Calculated properties

When Fe₂Mn₃Ge₃ (P6₃/mcm) is calculated with r2SCAN, the net moment is 1.82 μB/atom.
When TmPaTc2 (Fm-3m) is calculated with r2SCAN (remark: 4f levels left out), the calculated band gap is 0.00 eV.
We ran r2SCAN on Pt₂Zr₄N (Fd-3m) and found that its net moment is 0.00 μB/atom.
We ran r2SCAN on a GaNi₃Ge₂(0001) slab (P6/mmm) (spin-paired calculation) and found that its work function is 4.93 eV.
When IrSbSe₄ (C2/m) is calculated with r2SCAN+rVV10, the shear modulus is 11 GPa and the Young's modulus is 30 GPa.
When Be₂ZnTe₃ (Cc) is calculated with optB86b-vdW, the density is 5.29 g/cm³ and the energy above competing phases is 9 meV/atom.
When FeZrCl6 (P-31c) is calculated with r2SCAN+rVV10, the shear modulus is 10 GPa and the Young's modulus is 26 GPa.
When RuSn₈Ga₇F₄₀ (P-1) is calculated with r2SCAN, the energy of formation is -2.61 eV/atom.
When TaTi₄Ca₄NaSi₅O₂₅ (P1) is calculated with r2SCAN+U, the volume is 11.7 Å³/atom.
We ran r2SCAN on Al₃CuDy₂ (R-3m) (remark: 4f moments left out) and found that its net moment is 0.00 μB/atom.
We ran DD-RSH-CAM with spin-orbit coupling on Ag2HgGeSe2S2 (P1) and found that its calculated band gap is 1.69 eV.
When WIr4 (R-3m) is calculated with r2SCAN, the bulk modulus is 361 GPa.